Calculated properties

crystal & case & method & remark & peak cross-section of the O K-edge absorption (the only peak) [Mb] \\
\hline
a-InGaZnO4 (cooling rate 3 K/ps) & O atom (of a hydroxyl; neighbours Ga at 1.89 Å (which has 4 O), Zn at 2.03 Å (4 O), Zn at 2.13 Å (5 O); H at 1.018 Å; 1.02 Å from the defect) at interstitial H (charge +1; as a hydroxyl; nearest metals Ga at 2.2 Å, Zn at 2.4 Å, Zn at 2.4 Å, Zn at 2.5 Å and In at 2.7 Å), 1 eV broadening, energy scale calibrated to ZnO's measured peak & LAK with a full core hole on r²SCAN geometries & not checked against measurements; a learned potential made the glass & 1.57 \\